With optB88-vdW, we obtain for NiCoB2 (space group Amm2, no. 38) (pressure: 4 GPa) a cell volume per atom of 7.9 Å³/atom.